DFT results

Crystal, Case, Functional, Remark, Result
reaction Co(iPr-amd)2* → Co(iPr-amd)* + iPr-amd* on Co/Si-terminated CoSi2(110), "iPr-amd: N,N'-diisopropylacetamidinate", harmonic transition-state theory on rev-vdW-DF2, this method missed its lab check on barriers; the surface itself rearranges; DFT didn't follow the whole path; further bonds break past the saddle, "log10 of the forward rate constant in s⁻¹ (200 °C) 7.4; log10 of the forward rate constant in s⁻¹ (300 °C) 8.4; log10 of the forward rate constant in s⁻¹ (400 °C) 9.1; log10 of the backward rate constant in s⁻¹ (300 °C, per site at unit coverages) -20.3; log10 of the reaction probability per collision from the gas (300 °C) 0.0"
"loss of one Cl atom from adsorbed RhCl(PF3)2 to the Rh(111) surface, leaving Rh(PF3)2* and Cl*, at an oxygen precoverage of 5.1 atoms per nm²", 1.57 nm² surface supercell, harmonic transition-state theory on optB88-vdW//rev-vdW-DF2, "the same calculation in rev-vdW-DF2 missed its lab check on clean surfaces' barriers; the barrier may be too high, as the path starts above the reactants' lowest state; may be too fast, as any rise to the separated fragments isn't counted", "log10 of the forward rate constant in s⁻¹ (200 °C) 8.2; log10 of the forward rate constant in s⁻¹ (300 °C) 9.0; log10 of the forward rate constant in s⁻¹ (400 °C) 9.6; log10 of the reaction probability per collision from the gas (300 °C, if the layer doesn't block it) 0.0"
the reaction Ir(hfac)(CO)2* → Ir(CO)2* + hfac* on Ir(211) precovered with 2.2 B per nm², "1.82 nm² cell, hfac: hexafluoroacetylacetonate", harmonic transition-state theory on rev-vdW-DF2, "this method missed its lab check on clean surfaces' barriers; DFT didn't follow the whole path; may be too fast, as any rise to the separated fragments isn't counted", log10 of the forward rate constant in s⁻¹ (200 °C) 4.6; log10 of the forward rate constant in s⁻¹ (300 °C) 6.1; log10 of the forward rate constant in s⁻¹ (400 °C) 7.1; log10 of the reaction probability per collision from the gas (300 °C) 0.0
reaction Hf(CH3O)(MeCp)2(NH)* → Hf(CH3OH)(MeCp)2N* on Hf/N-terminated HfN(100), -, harmonic transition-state theory on r2SCAN+rVV10//rev-vdW-DF2, the same calculation in rev-vdW-DF2 missed its lab check on barriers, log10 of the forward rate constant in s⁻¹ (200 °C) -15.8; log10 of the forward rate constant in s⁻¹ (300 °C) -10.8; log10 of the forward rate constant in s⁻¹ (400 °C) -7.2; log10 of the backward rate constant in s⁻¹ (300 °C) 6.1
decomposition of cyclo[C(CH3)(SiCl3)CHCHCHCH]* to (MeCp)* + SiCl3* over Sc/Si-terminated ScSi(010) (axis convention c < a < b), -, harmonic transition-state theory on r2SCAN+rVV10//rev-vdW-DF2, "the same calculation in rev-vdW-DF2 missed its lab check on barriers; the path may rise further; the barrier may be far too high, as the path may not begin at the reactant's lowest pose; only an estimate, as no saddle converged", "log10 of the forward rate constant in s⁻¹ (200 °C) 9.9; log10 of the forward rate constant in s⁻¹ (300 °C) 10.4; log10 of the forward rate constant in s⁻¹ (400 °C) 10.8; log10 of the backward rate constant in s⁻¹ (300 °C, per site at unit coverages) -16.6; log10 of the reaction probability per collision from the gas (300 °C) 0.0"
reaction Ni(EtCp)2* + H* → Ni(EtCp)* + EtCpH* on Ni/Si-terminated NiSi(111) precovered with 2.6 H per nm², "1.54 nm² cell, EtCpH: 1-ethylcyclopentadiene", harmonic transition-state theory on RPBE//rev-vdW-DF2, "the layer rearranges into a higher form than its reference, and a lower one may exist; the barrier may be too low, as DFT didn't follow the whole path; DFT didn't follow the whole path; the saddle is mainly another motion than the bond's breaking; may be too fast, as any rise to the separated fragments isn't counted", "log10 of the forward rate constant in s⁻¹ (200 °C, per site at unit coverages) 1.1; log10 of the forward rate constant in s⁻¹ (300 °C, per site at unit coverages) 3.2; log10 of the forward rate constant in s⁻¹ (400 °C, per site at unit coverages) 4.7"
the reaction Ru(C2H5)Cp(CO)2* → Ru(C2H5)Cp(CO)* + CO* on Ru(10-15) precovered with 8.9 O per nm², 1.69 nm² cell, harmonic transition-state theory on rev-vdW-DF2, "this method missed its lab check on clean surfaces' barriers; the layer rearranges into a higher form than its reference, and a lower one may exist; the layer has a lower arrangement that the search missed; the barrier may be too high, as the path starts above the reactants' lowest state; the search may have missed a lower arrangement of the layer; may be too fast, as any rise to the separated fragments isn't counted", log10 of the forward rate constant in s⁻¹ (200 °C) 5.0; log10 of the forward rate constant in s⁻¹ (300 °C) 6.4; log10 of the forward rate constant in s⁻¹ (400 °C) 7.3
reaction vtms* → Si(CH3)3* + CH2CH* on Al/Cu-terminated η2-CuAl(001) (axes b < c < a), "vtms: vinyltrimethylsilane, SiC5H12", harmonic transition-state theory on RPBE//rev-vdW-DF2, -, "log10 of the forward rate constant in s⁻¹ (200 °C) -5.6; log10 of the forward rate constant in s⁻¹ (300 °C) -2.4; log10 of the forward rate constant in s⁻¹ (400 °C) -0.1; log10 of the backward rate constant in s⁻¹ (300 °C, per site at unit coverages) 3.5; log10 of the reaction probability per collision from the gas (300 °C) -14.9"
reaction Mo(CH2CHCH2)Cp(CO)2* → Mo(cyclo[CCHCHCHCH])(CH2CHCH2)(CO)2* + H* on Mo(321) precovered with 10.8 NH per nm², 1.67 nm² surface supercell, harmonic transition-state theory on r2SCAN+rVV10//rev-vdW-DF2, "the same calculation in rev-vdW-DF2 missed its lab check on clean surfaces' barriers; an adsorbed state may be short-lived; it may split as it lands; the barrier may be far too high, as the top wasn't joined to the reactant; no saddle, as the path falls straight to the products; may be too fast, as any rise to the separated fragments isn't counted", log10 of the forward rate constant in s⁻¹ (200 °C) 6.6; log10 of the forward rate constant in s⁻¹ (300 °C) 7.4; log10 of the forward rate constant in s⁻¹ (400 °C) 8.0
reaction Si2H6* → 2 SiH3* on Si-terminated IrSi(011) (axes b < a < c) precovered with 5.1 F per nm², 1.57 nm² surface supercell, harmonic transition-state theory on RPBE//rev-vdW-DF2, "an adsorbed state may be short-lived; it may split as it lands; only an estimate, as no saddle converged; further bonds break past the saddle; the reactant is unbound in this method, so this means little", log10 of the forward rate constant in s⁻¹ (200 °C) 7.5; log10 of the forward rate constant in s⁻¹ (300 °C) 8.4; log10 of the forward rate constant in s⁻¹ (400 °C) 9.1
reaction Ni(dmap)2* → Ni(CH3N(CH3)CH2C(CH3)O)(dmap)* + H* on Al/Ni-terminated NiAl(110) precovered with 4.9 C2H5 per nm², "1.64 nm² cell, dmap: 1-dimethylamino-2-propoxide", harmonic transition-state theory on RPBE//rev-vdW-DF2, "the barrier may be too high, as the path starts above the reactants' lowest state; may be too fast, as any rise to the separated fragments isn't counted; the reactant is unbound in this method, so this means little", log10 of the forward rate constant in s⁻¹ (200 °C) -11.7; log10 of the forward rate constant in s⁻¹ (300 °C) -7.4; log10 of the forward rate constant in s⁻¹ (400 °C) -4.4
reaction Cu(hfac)(cod)* → Cu(cod)* + hfac* on Al-terminated θ-CuAl2(001) precovered with 3.8 CH3 per nm², "1.83 nm² cell, cod: 1,5-cyclooctadiene, hfac: hexafluoroacetylacetonate", harmonic transition-state theory on optB88-vdW//rev-vdW-DF2, "the same calculation in rev-vdW-DF2 missed its lab check on clean surfaces' barriers; the surface itself rearranges; a bond is so stretched that an adsorbate may be little more than its pieces; an adsorbed state may be short-lived; it may split as it lands; the search may have missed a lower arrangement of the layer; may be too fast, as any rise to the separated fragments isn't counted", log10 of the forward rate constant in s⁻¹ (200 °C) 8.8; log10 of the forward rate constant in s⁻¹ (300 °C) 9.5; log10 of the forward rate constant in s⁻¹ (400 °C) 10.0
Al(dmap)(CH3)2* → Al(CH3)2* + dmap* on the Al-terminated Ni2Al3(10-11) surface, dmap: 1-dimethylamino-2-propoxide, harmonic transition-state theory on r2SCAN+rVV10//rev-vdW-DF2, "the same calculation in rev-vdW-DF2 missed its lab check on barriers; the barrier may be too low, as DFT didn't follow the whole path; DFT didn't follow the whole path", "log10 of the forward rate constant in s⁻¹ (200 °C) 7.9; log10 of the forward rate constant in s⁻¹ (300 °C) 8.7; log10 of the forward rate constant in s⁻¹ (400 °C) 9.3; log10 of the backward rate constant in s⁻¹ (300 °C, per site at unit coverages) 4.8; log10 of the reaction probability per collision from the gas (300 °C) 0.0"
the reaction MoO* → Mo* + O* on Si-terminated Mo3Si(110) precovered with 14.8 Si per nm², 1.35 nm² cell, harmonic transition-state theory on r2SCAN+rVV10//rev-vdW-DF2, "the same calculation in rev-vdW-DF2 missed its lab check on clean surfaces' barriers; the surface itself rearranges; an adsorbed state may be short-lived; the layer has a lower arrangement that the search missed; the barrier may be too high, as the path starts above the reactants' lowest state; the saddle has no imaginary mode on a rigid slab; a lower path, on which other bonds change too, may exist", log10 of the forward rate constant in s⁻¹ (200 °C) 5.7; log10 of the forward rate constant in s⁻¹ (300 °C) 6.9; log10 of the forward rate constant in s⁻¹ (400 °C) 7.8
the reaction CH3C(CH)CH3* → CH3C(C)CH3* + H* on Al/Ru-terminated RuAl(110), -, harmonic transition-state theory on r2SCAN+rVV10//rev-vdW-DF2, the same calculation in rev-vdW-DF2 missed its lab check on barriers; the slab's lower magnetic state isn't used, "log10 of the forward rate constant in s⁻¹ (200 °C) 12.0; log10 of the forward rate constant in s⁻¹ (300 °C) 12.3; log10 of the forward rate constant in s⁻¹ (400 °C) 12.5; log10 of the backward rate constant in s⁻¹ (300 °C, per site at unit coverages) 4.7"
reaction SiI* → I* + Si* on Si/Ti-terminated C54-TiSi2(131) (axes a < b < c), -, harmonic transition-state theory on r2SCAN+rVV10//rev-vdW-DF2, the same calculation in rev-vdW-DF2 missed its lab check on barriers; no saddle was found on the path, "log10 of the forward rate constant in s⁻¹ (200 °C) 13.0; log10 of the forward rate constant in s⁻¹ (300 °C) 13.1; log10 of the forward rate constant in s⁻¹ (400 °C) 13.1; log10 of the backward rate constant in s⁻¹ (300 °C, per site at unit coverages) 8.5"
CH3* → CH2* + H* on the Mo/Si-terminated (110) surface of tetragonal MoSi2, -, harmonic transition-state theory on optB88-vdW//rev-vdW-DF2, the same calculation in rev-vdW-DF2 missed its lab check on barriers, "log10 of the forward rate constant in s⁻¹ (200 °C) 8.7; log10 of the forward rate constant in s⁻¹ (300 °C) 9.5; log10 of the forward rate constant in s⁻¹ (400 °C) 10.0; log10 of the backward rate constant in s⁻¹ (300 °C, per site at unit coverages) 7.8"
the reaction NiCp(NO)* → Ni(cyclo[CCHCHCHCH])(NO)* + H* on Ni-terminated δ-Ni2Si(100) (axes b < a < c), -, harmonic transition-state theory on rev-vdW-DF2, "this method missed its lab check on barriers; an adsorbate's ring lies on the surface, and has nearly left its metal", "log10 of the forward rate constant in s⁻¹ (200 °C) 4.0; log10 of the forward rate constant in s⁻¹ (300 °C) 5.7; log10 of the forward rate constant in s⁻¹ (400 °C) 6.9; log10 of the backward rate constant in s⁻¹ (300 °C, per site at unit coverages) 10.9"
"dissociation of adsorbed WO2Cl2 into adsorbed WO2Cl and Cl on O-covered, Si-terminated tetragonal WSi2(112) (12.9 O nm⁻²)", 1.24 nm² surface supercell, harmonic transition-state theory on r2SCAN+rVV10//rev-vdW-DF2, the same calculation in rev-vdW-DF2 missed its lab check on clean surfaces' barriers; the surface itself rearranges; an adsorbed state may be short-lived; it may split as it lands; may include a further rebuilding of the surface, log10 of the forward rate constant in s⁻¹ (200 °C) 0.4; log10 of the forward rate constant in s⁻¹ (300 °C) 2.4; log10 of the forward rate constant in s⁻¹ (400 °C) 3.8
elementary step SiCl3* → SiCl2* + Cl* on the Si termination of NiSi2(111) at 7.8 nm⁻² O precoverage, 1.15 nm² surface supercell, harmonic transition-state theory on optB88-vdW//rev-vdW-DF2, "the same calculation in rev-vdW-DF2 missed its lab check on clean surfaces' barriers; the surface itself rearranges; the layer rearranges into a lower form than its reference; the layer has a lower arrangement that the search missed; counts from the reactant's rearranged layer; the search may have missed a lower arrangement of the layer; may include a further rebuilding of the surface; may be too fast, as any rise to the separated fragments isn't counted", log10 of the forward rate constant in s⁻¹ (200 °C) 9.5; log10 of the forward rate constant in s⁻¹ (300 °C) 10.1; log10 of the forward rate constant in s⁻¹ (400 °C) 10.4
reaction HfCpCl* → Hf(Cp)* + Cl* on Si-terminated HfSi(210) (axes b < c < a), -, harmonic transition-state theory on rev-vdW-DF2, this method missed its lab check on barriers, log10 of the forward rate constant in s⁻¹ (200 °C) 0.0; log10 of the forward rate constant in s⁻¹ (300 °C) 2.3; log10 of the forward rate constant in s⁻¹ (400 °C) 4.0
reaction Zr(CH3O)(MeCp)2(CH3)* + H* → Zr(CH3O)(MeCp)2* + CH4* on Si-terminated ZrSi2(021) (axes c < a < b), -, harmonic transition-state theory on RPBE//rev-vdW-DF2, "the saddle is only one stage's, and another may be higher; DFT didn't follow the whole path", "log10 of the forward rate constant in s⁻¹ (200 °C, per site at unit coverages) -0.9; log10 of the forward rate constant in s⁻¹ (300 °C, per site at unit coverages) 1.7; log10 of the forward rate constant in s⁻¹ (400 °C, per site at unit coverages) 3.5; log10 of the backward rate constant in s⁻¹ (300 °C, per site at unit coverages) -1.1"
the reaction Mo(HI)(NH)I* → Mo(NH)I* + HI* on Mo/N-terminated β-Mo2N(001), -, harmonic transition-state theory on RPBE//rev-vdW-DF2, the program warned about an electronic state, "log10 of the forward rate constant in s⁻¹ (200 °C) 12.2; log10 of the forward rate constant in s⁻¹ (300 °C) 12.3; log10 of the forward rate constant in s⁻¹ (400 °C) 12.4; log10 of the backward rate constant in s⁻¹ (300 °C, per site at unit coverages) 10.9"
reaction Zr(Cp)* → Zr* + (Cp)* on Al-terminated D023-ZrAl3(110), -, harmonic transition-state theory on rev-vdW-DF2, this method missed its lab check on barriers, "log10 of the forward rate constant in s⁻¹ (200 °C) -13.9; log10 of the forward rate constant in s⁻¹ (300 °C) -9.3; log10 of the forward rate constant in s⁻¹ (400 °C) -6.0; log10 of the backward rate constant in s⁻¹ (300 °C, per site at unit coverages) 7.8"